Calculated properties

formula & symmetry & case & method & direction-averaged hole mass mh (harmonic mean) [m₀] & elastic strain energy [meV atom⁻¹] & σ_uniaxial (tensile > 0) [GPa] \\
\hline
ordered SnPtS3.5Se0.5 & #8 & -3% uniaxial deformation along [010] & PBE & 0.651 & 5.498 & -2.506 \\